DFT results

Al₂PdNb [P4/mmm]
functional: r²SCAN
absorptive part of the interband relative permittivity at 0.5 eV: 37
absorptive part of the interband relative permittivity at 0.75 eV: 35
absorptive part of the interband relative permittivity at 1 eV: 34
absorptive part of the interband relative permittivity at 1.25 eV: 31
absorptive part of the interband relative permittivity at 1.5 eV: 26
absorptive part of the interband relative permittivity at 2 eV: 22

NiRuIr2 [P4/mmm]
functional: r²SCAN
ρλ along the worst axis: 6.38 ×10⁻¹⁶ Ω m²
charge-current spin polarization Pj: -3 %